r2SCAN run on indium aluminum fluoride (In2AlF9) (P321, No. 150) finished: maximum clamped-film piezoelectric constant e31,f = 0.34 C m⁻², maximum energy harvesting figure of merit = 2.2 GPa
r2SCAN+rVV10 and r2SCAN run on silver magnesium tin selenide (Ag2MgSnSe4) (I-4, No. 82) finished: maximum clamped-film piezoelectric constant e31,f = 0.39 C m⁻², maximum energy harvesting figure of merit = 1.7 GPa
r2SCAN run on barium strontium magnesium fluoride (Ba3SrMg4F16) (Cm, No. 8) finished: maximum clamped-film piezoelectric constant e31,f = 1.34 C m⁻², maximum energy harvesting figure of merit = 11.6 GPa
r2SCAN run on barium silver fluoride (BaAg2F8) (I-4, No. 82) finished: maximum clamped-film piezoelectric constant e31,f = 0.31 C m⁻², maximum energy harvesting figure of merit = 1.7 GPa
r2SCAN+U and HSE06 run on BaFe2O7B2 (R32, No. 155) finished: maximum clamped-film piezoelectric constant e31,f = 0.46 C m⁻², maximum energy harvesting figure of merit = 3.5 GPa
r2SCAN run on strontium silver fluoride (SrAg2F8) (I422, No. 97) finished: maximum clamped-film piezoelectric constant e31,f = 0.04 C m⁻², maximum energy harvesting figure of merit = 0 GPa
r2SCAN+rVV10 and r2SCAN run on K3SbTe3 (P213, No. 198) finished: maximum clamped-film piezoelectric constant e31,f = 0.02 C m⁻², maximum energy harvesting figure of merit = 0 GPa
r2SCAN+rVV10 and r2SCAN run on SmRb3P2S8 (P21, No. 4) finished: maximum clamped-film piezoelectric constant e31,f = 0.09 C m⁻², maximum energy harvesting figure of merit = 0.12 GPa